First-principles data

GaP (gallium phosphide) (#216), recoiling P atom, struck atom bonded to 4 Ga, 15.7 eV transferred, single event, 144 atoms per cell, 0 K, initial momentum along [1 0.08 0.09], 55° off the direction to a bonded atom, Ga lying 4.3 Å downrange at a lateral offset of 1.4 Å; PBEsol on r²SCAN geometries (remark: not checked against measurements); excess energy of the relaxed damaged cell over the undamaged cell 6.71 eV
AlAs (F-43m), recoiling Al atom, bonded to 4 As, 144-atom cell at 0 K, kicked along [-1 1 0.2], 43° from pointing at a bonded neighbour, on a line that passes 0.6 Å from the Al atom 4.0 Å ahead, one trajectory after a recoil of 10.9 eV; PBEsol on r²SCAN geometries (remark: not checked against measurements); excess energy of the relaxed damaged cell over the undamaged cell 4.62 eV